Computed values

| compound | case | functional | remark | result |
|---|---|---|---|---|
| adsorbed layer of SiH on Si-terminated Mo5Si3(110) | slab cell with a surface area of 1.01 nm² | rev-vdW-DF2 | lies above a mixture of thinner and denser layers in rev-vdW-DF2 | φ (coverage 4.0 nm⁻²) 4.67 eV; average Bader charge per adsorbate at a coverage of 4.0 nm⁻² -0.03 e |
| reaction H2* + Cl* → HCl* + H* on Rh(111) precovered with 7.0 Cl per nm² | slab cell with a surface area of 1.01 nm² | harmonic transition-state theory on optB88-vdW//rev-vdW-DF2 | the same calculation in rev-vdW-DF2 missed its lab check on clean surfaces' barriers | common logarithm of the rate constant of the forward reaction in s⁻¹ per site, at 200 °C and unit coverages 1.9; common logarithm of the rate constant of the forward reaction in s⁻¹ per site, at 300 °C and unit coverages 3.4; common logarithm of the rate constant of the forward reaction in s⁻¹ per site, at 400 °C and unit coverages 4.5; log10 of the reverse rate coefficient in s⁻¹ per surface site at 300 °C, for unit coverages of the reacting species 4.7 |